formula & symmetry & functional & remark & bulk modulus B [GPa] \\
\hline
MgGeN₂ & P3m1 & PET-OMat-S (machine-learned potential) & - & 125 \\
ordered SrIn₀.₅Al₃.₅ & C222 & PET-OMat-S (machine-learned potential) & - & 51 \\
LaYO₂I₂ & Imma & PBE+D3(BJ) & - & 34 \\
Hg₃Zn₃Te₂SSe₃ & P31m & PET-OMAD-S+D3(BJ) (machine-learned potential) & - & 56 \\
ordered Hg₀.₅Zn₀.₅S & P3m1 & SevenNet-0 (machine-learned potential) & - & 53 \\
SnGe2SSe2 & P3m1 & PBEsol & - & 49 \\
CoCuSi₂ & Pmn2₁ & PET-OMat-S (machine-learned potential) & doubtful: it relaxed to a cell whose proportions differ from the given one's by over 8% & 140 \\
Ge₇C & P4̄3m & MACE-MPA-0 (machine-learned potential) & - & 78 \\